We ran HSE06 on Mg3Ru2PtSn3(10-10) surface (P-62m) (19.4 Å film) (remark: doubtful: it includes the strain energy of another functional's geometry) and found that its surface energy σ is 1.15 J/m².

When SrSnO3(11-20) surface (R-3c) (5.8 Å film) is calculated with HSE06, the surface energy σ is 1.04 J/m².

We ran PBEsol on the (100) surface of AgCd2GaS4 (I-42m) (5.7 Å film) and found that its surface energy σ is 0.67 J/m².

We ran PBEsol on Mn2Ge(10-10) surface (P-62m) (5.6 Å film) and found that its surface energy σ is 1.98 J/m².

We ran r2SCAN+rVV10 on Hf2Ni4ZnGa(10-10) surface (P-3m1) (10.5 Å film) and found that its surface energy σ is 2.84 J/m².

When the (0001) surface of Co3Ga2Al2 (R-3m) (6.4 Å film) is calculated with LDA (remark: doubtful: it includes the strain energy of another functional's geometry), the surface energy σ is 1.70 J/m².

We ran MACE-MPA-0 (machine-learned potential) on Pr2O2Te(100) surface (I4/mmm) (7.9 Å film) and found that its surface energy σ is 0.99 J/m².

We ran r2SCAN+rVV10 on ordered Hg0.2Zn0.8Se0.2Te0.8(010) surface (Cm) (6.4 Å film) and found that its surface energy σ is 0.41 J/m².